{"compound": "Y2ThCu4", "space_group": "Imm2", "method": "r2SCAN", "volume per atom [A^3/atom]": 20.6}
{"compound": "double perovskite Ca2MgTeO6", "method": "r²SCAN+U, scaled to measurement", "Eem(Mn²⁺) from r²SCAN+U [eV]": 1.90}
{"compound": "Zn2GeO4", "space_group": "Imma", "method": "r2SCAN", "theoretical smallest direct gap [eV]": 2.03, "lab value": "Zn2GeO4 (R-3): band gap = 4.68 eV"}
{"compound": "LaZrPt", "space_group": "P4/nmm", "system": "interstitial H", "method": "r2SCAN", "binding energy of a single interstitial H atom [eV]": 0.46, "V(host + one H atom) − V(host) [Å³]": 2.2, "change in total magnetic moment of the cell on adding one H atom [Bohr magnetons]": 0.00}
{"compound": "MoSeBr", "space_group": "F-43m", "method": "HSE06+D3", "volume per atom [A^3/atom]": 20.7}
{"compound": "Rh4Ir2AsP2", "space_group": "I4mm", "system": "(001) surface", "method": "RPBE", "RPBE-calculated nitrogen adsorption energy ΔE_N* [eV]": 0.18, "RPBE-calculated oxygen adsorption energy ΔE_O* [eV]": 1.18, "nitrogen adsorption energy minus oxygen adsorption energy calculated with the RPBE functional [eV]": -1.00}
{"compound": "La2GdYO6", "space_group": "Pm", "method": "r2SCAN", "volume per atom [A^3/atom]": 15.1}
{"compound": "BaCu2 (11-20) surface", "space_group": "P6/mmm", "method": "PBE", "surface energy γ [J m-2]": 0.62}